the niobium cobalt telluride NbCo2Te3 (No. 11) was studied in HISS, where its maximum atom-resolved spin moment equals 1.908 Bohr magnetons. The (010) facet of vanadium ruthenium silicide V5Ru6Si (No. 65) (12.7 Å thin film) was studied in N12, where its electronic DOS in a window of about ±0.2 eV centered on the Fermi energy equals 1.126 states/eV per atom. Within WC, the (010) facet of scandium bismuth selenide ScBiSe3 (No. 11) (3.9 Å thin film) is found to have an electron affinity of 3.98 eV. Within vdW-DF-cx, the rubidium rhenium chloride Rb2ReCl6 (No. 225) (remark: not the ground state) is found to have a maximum atom-resolved spin moment of 2.150 Bohr magnetons. Within SCC-DFTB (tight binding), the (311) facet of Ag (silver) (15.9 Å thin film) is found to have an electronic DOS in a window of about ±0.2 eV centered on the Fermi energy of 0.326 states/eV per atom. The (101) surface of HfTa4Nb5 (P4/mmm) (12.9 Å film) was studied in PET-OMat-S (machine-learned potential), where its γ_surf equals 2.16 J/m². AlGaNAs (No. 17) was studied in HSEsol, where its electronic DOS in a window of about ±0.4 eV centered on the Fermi energy equals 0.117 states/eV per atom. Within HSE06, a thin film exposing the (101) face of CoAu5 intermetallic (approximately 11 Å thick, {331} in cubic notation) is found to have an electronic DOS in a window of about ±0.2 eV centered on the Fermi energy of 0.274 states/eV per atom, a spin polarisation in the vicinity of the Fermi level of -4.18 % and a maximum atom-resolved spin moment of 2.385 Bohr magnetons. the tin zirconium bromide SnZrBr6 (No. 12) was studied in LDA (remark: doubtful: it includes the strain energy of another functional's geometry), where its ΔH_f equals -1.44 eV/atom. A sheet of ZrV2Te6 (C2/m) (2 layers) was studied in r2SCAN+D3(BJ), where its mean nearest-neighbour (NN) spacing equals 2.731 angstrom, its vertical distance between the top and bottom atoms equals 10.36 angstrom and its average interlayer spacing equals 6.727 angstrom. The (100) facet of LaRhNiGa2 intermetallic (No. 129) (4.3 Å thin film) was studied in BEEF-vdW (remark: doubtful: it includes the strain energy of another functional's geometry), where its γ_surf equals 1.18 J/m². Zr3IrNi2Zn3 intermetallic (No. 189) was studied in HSE06, where its electronic DOS in a window of about ±0.2 eV centered on the Fermi energy equals 0.528 states/eV per atom. Within r2SCAN, a neutral Ir vacancy in Mg5IrPt4 (P4/mmm) (40-atom cell) is found to have a mean radial displacement of the defect's first coordination shell (positive outward) of -0.012 angstrom and a maximum change in position of a host atom of 0.038 angstrom. Within N12, a Si atom occupying a N lattice site (Si_N) (site 2 of 3) in wurtzite-derived MoZn3N4 (1 of 16 replaced) is found to have a cell spin magnetic moment of 1 Bohr magnetons and a maximum atom-resolved spin moment of 0.160 Bohr magnetons. Within PBEsol, Pd substituting for Mg in Mg2VO4 (Fd-3m) (1 in 16) is found to have an electronic DOS in a window of about ±0.4 eV centered on the Fermi energy of 0.338 states/eV per atom, a spin polarisation in the vicinity of the Fermi level of 96.02 %, a cell spin magnetic moment of 6 Bohr magnetons and a maximum atom-resolved spin moment of 0.958 Bohr magnetons. PtSbSe (11-20) (No. 156) (11.7 Å thin film) was studied in r2SCAN, where its electronic DOS in a window of about ±0.2 eV centered on the Fermi energy equals 0.243 states/eV per atom.